the reaction Rh(CH2CHCH2)3* + H* → Rh(CH2CHCH2)2* + CH3CHCH2* on Rh(211) precovered with 11.2 H per nm², 1.78 nm² cell; rev-vdW-DF2 (remark: a lower path, on which other bonds change too, may exist; the barrier may be too low, as DFT didn't follow the whole path); dTS(Rh-C), breaking bond: 2.32 Å; transition-state C–H distance for the bond being formed: 1.59 Å; abs(ν_imag) at the TS, rigid slab: 887 cm-1; q_ads(TS), net Bader charge: -0.02 e; zero-point energy correction to the forward activation energy: -0.07 eV
cubic carbon (#227), Se_C, charge +1, spin 1/2, about Cs symmetry, nucleus: C with 3 C at 1.52 to 1.53 Å and 1 Se at 1.84 Å, 1.84 Å from the atom with the most spin; hybrid DFT (HSE06); A(¹³C) principal value (smallest in magnitude): 68.4 MHz; intermediate-magnitude principal value of the ¹³C hyperfine tensor: 68.4 MHz; largest-magnitude principal value of the ¹³C hyperfine tensor: 78.3 MHz; part of the ¹³C hyperfine constant a_iso due to core-electron spin polarization: -1.91 MHz
gaseous PtCl2(PMe3)⁺, doublet, cation of: dichloro(trimethylphosphine)platinum; ωB97X-D3(BJ); ZPVE: 3.242 eV
the reaction Hf(NH2)F4* → Hf(NH2)F3* + F* on Hf/N-terminated HfN(100); harmonic transition-state theory on RPBE//rev-vdW-DF2; log10 of the forward rate constant in s⁻¹ at 200 °C: -1.5; log10 of the forward rate constant in s⁻¹ at 300 °C: 1.0; log10 of the forward rate constant in s⁻¹ at 400 °C: 2.7; log10 of the reverse rate constant in s⁻¹ at 300 °C, per site at unit coverages: 5.7